DFT results

Ba3STe2 (space group I4/mmm, no. 139) | PET-OMat-S (machine-learned potential) | formation energy -1.8 eV/atom
ordered Ba0.25Sr0.75IBr (space group Pm, no. 6) | r2SCAN | formation energy -2.4 eV/atom
In2Mg (space group C2/m, no. 12) | PET-MAD-S 1.6 (machine-learned potential) | formation energy -0.1 eV/atom
Ti2InGa (space group P4/mmm) | PET-OMat-S (machine-learned potential) | formation energy -0.3 eV/atom